First-principles data

Q: What does r2SCAN give for tetragonal Rh₃ZnIn₂ (P4/mmm, #123)?
A: The L* is 78, the redness (a*) is 0.00, the CIE 1976 b* coordinate is 3 and the C*_ab is 3.

Q: What does r2SCAN give for tetragonal Li₄Pd₂TlGe (P4̄m2, #115)?
A: The formation energy per atom is -0.47 eV atom⁻¹.

Q: What does r2SCAN give for orthorhombic MgAg₂In₂ (Pmmn, #59)?
A: The product of resistivity and electron mean free path along the least favourable axis is 20.1 ×10⁻¹⁶ Ω m².

Task: estimate the r2SCAN result for monoclinic Ba₅La (P2/m, #10).
Answer: net magnetic moment μ 0.00 μ_B/atom

Task: estimate the r2SCAN result for La2Zn2Si (C2/m).
Answer: imaginary dielectric function ε_2 (interband only) at 3 eV 10 and imaginary dielectric function ε_2 (interband only) at 5 eV 8.5

Task: estimate the r2SCAN result for monoclinic Ca₂BiAlO₆ (P2₁/c, #14).
Answer: Bi 6s electron count per atom (filled states) 0.9, centroid of the occupied Bi 6s PDOS (E_VBM = 0) -8.70 eV, Bi 6p electron count per atom (filled states) 1.2, centroid of the occupied Bi 6p PDOS (E_VBM = 0) -3.98 eV, Al 3p electron count per atom (filled states) 0.7 and centroid of the occupied Al 3p PDOS (E_VBM = 0) -3.26 eV

Task: estimate the r2SCAN result for orthorhombic Ti₃Rh₄Ga (Pmma, #51).
Answer: R(450 nm) 51 %, R(550 nm) 47 %, R(633 nm) 46 % and R(650 nm) 46 %

Q: What does r2SCAN give for rhombohedral Ta₄Nb₃ (R3̄m, #166)?
A: The ω_p is 7.71 eV, the Fermi velocity v_F (rms) is 5.66 ×10⁵ m/s, the product of electrical resistivity ρ and carrier mean free path λ is 5.02 ×10⁻¹⁶ Ω m², the minimum unscreened plasma frequency is 7.66 eV, the maximum plasma frequency is 7.81 eV and the ρλ product along the best axis is 5.00 ×10⁻¹⁶ Ω m².